Calculated properties

Task: estimate the r2SCAN result for Fe1 P2 Rh1 Sr1 [I-4m2].
Answer: strontium electric field gradient (V$_{zz}$) -2.51 ×10²¹ V/m², asymmetry parameter of the electric field gradient at Sr 0.02, Sr quadrupolar coupling magnitude 18.5 MHz, highest Sr NQR frequency 3.08 MHz, iron electric field gradient (V$_{zz}$) 2.65 ×10²¹ V/m² and asymmetry parameter of the electric field gradient at Fe 0.21

Q: What does r2SCAN give for BaIn6 [Cmcm]?
A: The absorption cross section per unit volume of a small sphere in water from 400 to 700 nm is 12 μm²/μm³ and the absorption cross section per unit volume of a small sphere in water from 700 to 1350 nm is 3.2 μm²/μm³.

Q: What does r2SCAN give for Cu4 Y3 Zn2 [Amm2]?
A: The real part of the dielectric function at 633 nm is -1.2 and the imaginary relative permittivity (2nk) at 633 nm is 12.

Task: estimate the r²SCAN+U+rVV10 result for Br12 Mn3 Na1 Rb4 [Im-3m].
Answer: E$_{form}$ -1.55 eV/atom

Q: What does r2SCAN give for Ca4 Ga1 Rh1 [C2/c]?
A: The absorptive part of the interband relative permittivity at 3 eV is 5.9 and the absorptive part of the interband relative permittivity at 5 eV is 4.1.

Task: estimate the r2SCAN result for Ca3 In12 Mg1 [P4/mmm].
Answer: mean atomic volume 25.3 Å^3/atom

Task: estimate the r2SCAN result for Al16 Mg6 Pd7 [Fm-3m].
Answer: magnesium electric field gradient (V$_{zz}$) 0.93 ×10²¹ V/m², asymmetry parameter of the electric field gradient at Mg 0.00, Mg quadrupolar coupling magnitude 4.48 MHz and highest Mg NQR frequency 1.34 MHz

Task: estimate the r²SCAN+rVV10 result for La4GeTe2Se [P2/m].
Answer: absorptive part of the interband relative permittivity at 3 eV 5.7 and absorptive part of the interband relative permittivity at 5 eV 9.3

Q: What does r²SCAN+U give for Cu1 O6 Ta2 [Pmmm]?
A: The magnitude of the Cu spin magnetic moment with spin-orbit coupling is 0.70 Bohr magnetons and the total spin magnetization with SOC is 0.50 μB per formula unit.

Q: What does r2SCAN give for Hf1 Li1 S4 Sn1 [Imma]?
A: The absorption cross section per unit volume of a small sphere in water from 400 to 700 nm is 9.7 μm²/μm³ and the absorption cross section per unit volume of a small sphere in water from 700 to 1350 nm is 5.0 μm²/μm³.

Task: estimate the r2SCAN result for Ag2 Al4 Ga1 [R-3m].
Answer: wavelength of the reflectance dip 570 nm and minimum reflectance of the dip 77 %

Q: What does r2SCAN give for Hf1 Sc5 [Amm2]?
A: The elastic tensor component C$_{11}$ is 115 GPa, the elastic tensor component C$_{12}$ is 32.0 GPa, the elastic tensor component C$_{13}$ is 37.7 GPa, the elastic tensor component C$_{22}$ is 121 GPa, the elastic tensor component C$_{23}$ is 43.8 GPa and the elastic tensor component C$_{33}$ is 112 GPa.